DFT results

- Ti<sub>2</sub>Fe<sub>3</sub>Ga [P6<sub>3</sub>/mmc]: DFT (r2SCAN) net magnetic moment 0.62 μB per atom
- InRuO<sub>3</sub> [P6<sub>3</sub>22]: DFT (r2SCAN) net magnetic moment 0.06 μB per atom
- ScSi<sub>3</sub> [I4/mmm]: DFT (r2SCAN) net magnetic moment 0.00 μB per atom
- BiSnGeO<sub>5</sub> [C2/c]: r²SCAN+rVV10 net magnetic moment 0.00 μB per atom
- Sr<sub>3</sub>NiPt<sub>5</sub> [P-3m1]: DFT (r2SCAN) net magnetic moment 0.00 μB per atom
- La2NI3 [P-1]: vdW-DF-cx net magnetic moment 0.00 μB per atom
- BaCuFeO<sub>3</sub> [P4/nmm]: r²SCAN+U net magnetic moment 0.00 μB per atom
- FeRhAl<sub>2</sub> [P4/mmm]: revTPSS (remark: the magnetic order is undecided) net magnetic moment 0.12 μB per atom
- BaMn2Cr2F12 [Pn-3m]: DFT (r2SCAN) net magnetic moment 0.94 μB per atom
- Sc<sub>2</sub>Ag<sub>3</sub>Sb<sub>3</sub> [R-3m]: r²SCAN+rVV10 net magnetic moment 0.00 μB per atom
- Mg<sub>2</sub>CoO<sub>4</sub> [Fd-3m]: r²SCAN+U net magnetic moment 0.00 μB per atom
- CrRuO5 [C2/c]: HSE06+D3 net magnetic moment 0.00 μB per atom